Relaxed structures from a DFT study of SiH3N(CH3)2 adsorbed on Si-terminated C54-TiSi2(111) precovered with 4.4 CH3CH(CH3)O per nm²

They can include metastable forms and reference structures, such as a clean host or a free molecule. Learned potentials proposed many of the starting structures, and made any amorphous part.

A slab (C18H42O6Si48Ti24), relaxed in rev-vdW-DF2 with the first 30 atoms held:
138
Lattice="11.8869 0 0 -3.2621 11.4608 0 0 0 27.5" pbc="T T F"
Si 0.07 2.651 6
Si 6.014 2.651 6
Si 2.945 6.471 6
Si 8.889 6.471 6
Si -0.123 10.292 6
Si 5.82 10.292 6
Si 3.042 1.896 6.934
Si 8.986 1.896 6.934
Si -0.026 5.716 6.934
Si 5.917 5.716 6.934
Si 2.849 9.536 6.934
Si 8.792 9.536 6.934
Ti 5.072 0.384 7.256
Ti 11.016 0.384 7.256
Ti 2.004 4.204 7.256
Ti 7.947 4.204 7.256
Ti -1.065 8.024 7.256
Ti 4.879 8.024 7.256
Ti -0.968 3.448 8.19
Ti 4.975 3.448 8.19
Ti 1.907 7.269 8.19
Ti 7.85 7.269 8.19
Ti -1.162 11.089 8.19
Ti 4.782 11.089 8.19
Si 1.062 1.936 8.512
Si 7.005 1.936 8.512
Si 3.937 5.757 8.512
Si 9.88 5.757 8.512
Si 0.868 9.577 8.512
Si 6.812 9.577 8.512
Si 3.986 1.191 9.438
Si 9.929 1.191 9.438
Si 0.912 5.019 9.448
Si 6.856 5.019 9.448
Si -2.125 8.853 9.442
Si 3.818 8.853 9.442
Si 2.92 3.447 9.718
Si 8.863 3.447 9.718
Si -0.147 7.276 9.693
Si 5.797 7.276 9.693
Si 2.72 11.088 9.734
Si 8.664 11.088 9.734
Si 2.804 6.476 10.527
Si 8.747 6.476 10.527
Si -0.053 2.725 10.557
Si 5.89 2.725 10.557
Si -0.198 10.345 10.7
Si 5.745 10.345 10.7
Ti 1.968 1.196 11.061
Ti 7.911 1.195 11.061
Ti -1.112 4.999 11.081
Ti 4.831 5 11.081
Ti 1.812 8.777 11.079
Ti 7.756 8.777 11.078
Ti 1.919 4.219 11.939
Ti 7.862 4.219 11.939
Ti -1.148 8.059 11.865
Ti 4.795 8.059 11.864
Ti 4.946 0.329 11.987
Ti 10.889 0.329 11.988
Si 3.968 2.721 12.176
Si 9.912 2.72 12.176
Si 0.786 6.504 12.183
Si 6.729 6.504 12.182
Si -2.184 10.331 12.175
Si 3.76 10.331 12.175
Si 0.389 2.289 12.875
Si 6.333 2.289 12.875
Si 3.13 6.469 12.877
Si 9.074 6.469 12.877
Si 0.027 9.45 13.567
Si 5.969 9.448 13.566
O 0.775 10.984 13.794
O 6.72 10.982 13.795
O 1.186 3.448 13.889
O 7.13 3.449 13.888
H 4.434 1.292 14.686
H 10.383 1.288 14.688
H 0.457 5.192 14.705
H 6.406 5.195 14.703
H 2.021 0.883 14.962
H 7.969 0.883 14.964
H -0.606 7.025 15.01
H 5.335 7.024 15.008
C 4.102 0.309 15.05
C 10.049 0.306 15.052
C 0.815 4.214 15.075
C 6.761 4.216 15.074
H 4.759 3.404 15.213
H 10.703 3.394 15.215
O 0.075 8.979 15.168
O 6.015 8.978 15.168
H 2.849 4.916 15.31
H 8.798 4.911 15.309
H 3.351 8.481 15.327
H 9.297 8.483 15.323
H -3.112 11.02 15.413
H 2.829 11.027 15.412
C 2.739 0.475 15.689
C 8.686 0.474 15.691
C -0.291 3.52 15.844
C 5.652 3.527 15.842
C -0.561 7.837 15.763
C 5.381 7.835 15.762
C 2.08 4.39 15.895
C 8.026 4.388 15.895
C 1.9 11.198 15.973
C 7.846 11.192 15.973
H -0.902 10.987 16.087
H 5.044 10.987 16.09
H 0.045 2.535 16.202
H 5.984 2.54 16.201
H 2.475 3.406 16.19
H 8.417 3.403 16.191
C -1.979 8.183 16.187
C 3.964 8.18 16.19
H 7.518 10.244 16.416
H 1.573 10.25 16.416
H 2.827 1.188 16.524
H 8.776 1.187 16.526
H 1.316 7.183 16.615
H 7.261 7.18 16.607
H -0.573 4.127 16.718
H 5.372 4.135 16.717
H 3.495 7.298 16.653
H 9.438 7.302 16.65
H 11.32 0.448 16.783
H 5.372 0.455 16.781
H 1.871 4.97 16.805
H 7.819 4.97 16.804
C 0.295 7.408 16.944
C 6.241 7.405 16.94
H -1.976 8.999 16.927
H 3.969 8.996 16.93
H -0.131 6.515 17.426
H 5.817 6.512 17.423
H 0.341 8.214 17.693
H 6.29 8.212 17.689
